Computed values

| Formula | Case | Method | Remark | q (E_VBM ≤ EF ≤ E_CBM, In₀.₅Ga₀.₅As) [e] |
|---|---|---|---|---|
| Zn on Ga's site with added H near the interface of Al2O3 on cation-terminated In0.5Ga0.5As(001) | 3.4 Å inside In₀.₅Ga₀.₅As from interface 1, the cation-terminated top In₀.₅Ga₀.₅As (001) surface capped by Al₂O₃ | DFT-HSE06 | one site in one model; shallow levels aren't counted | 0.00 |